DFT results

PBE run on PbZn(110) (space group #221), 7.8 Å film finished: ⟨dNN⟩ = 3.128 Å, film thickness t from the outermost nuclear positions = 5.095 Å, smallest interatomic separation = 3.119 Å
PBEsol run on BiSbSr4(100) (space group #107), 5.0 Å film finished: ⟨dNN⟩ = 3.280 Å, film thickness t from the outermost nuclear positions = 4.431 Å, smallest interatomic separation = 3.218 Å
PBE run on elemental rhodium(001), 11.5 Å film finished: ⟨dNN⟩ = 2.669 Å, film thickness t from the outermost nuclear positions = 9.420 Å, smallest interatomic separation = 2.650 Å
PBE+D3(BJ) run on STeTi (space group #156), atomically thin sheet, 3 layers finished: ⟨dNN⟩ = 2.522 Å, separation of the outermost nuclei along the surface normal = 15.42 Å, avg. interlayer spacing = 6.124 Å
PBEsol run on SiTe2 (space group I-42d), (110) surface, 6.7 Å film finished: ⟨dNN⟩ = 2.421 Å, film thickness t from the outermost nuclear positions = 6.739 Å, smallest interatomic separation = 2.333 Å
LDA run on MgAl2 (space group P-3m1), (11-20) surface, 7.4 Å film finished: ⟨dNN⟩ = 2.786 Å, film thickness t from the outermost nuclear positions = 6.117 Å, smallest interatomic separation = 2.725 Å
PBEsol run on RuAsP (space group Pmn21), (100) surface, 4.4 Å film finished: ⟨dNN⟩ = 2.305 Å, film thickness t from the outermost nuclear positions = 2.805 Å, smallest interatomic separation = 2.248 Å
r2SCAN run on zinc-blende GaAs (space group F-43m), (110) surface, 8.0 Å film finished: ⟨dNN⟩ = 2.434 Å, film thickness t from the outermost nuclear positions = 6.511 Å, smallest interatomic separation = 2.420 Å
PBEsol run on Ge2Si2TaTi(110) (space group #22), 4.2 Å film finished: ⟨dNN⟩ = 2.509 Å, film thickness t from the outermost nuclear positions = 3.124 Å, smallest interatomic separation = 2.492 Å
PBE run on In2GaAs3, (11-20) film, about 11 Å thick ({110} on the underlying cubic axes), with N for the outermost As finished: ⟨dNN⟩ = 2.345 Å, separation of the outermost nuclei along the surface normal = 8.482 Å, distance from a substituted site to the nearest host atom in the film = 1.906 Å
PBEsol run on Ba2Pt3Sb3Sr(10-10) (space group #155), 9.1 Å film finished: ⟨dNN⟩ = 2.777 Å, film thickness t from the outermost nuclear positions = 7.420 Å, smallest interatomic separation = 2.569 Å
PBEsol run on IrRu(10-10) (space group #164), 9.4 Å film finished: ⟨dNN⟩ = 2.605 Å, film thickness t from the outermost nuclear positions = 7.582 Å, smallest interatomic separation = 2.573 Å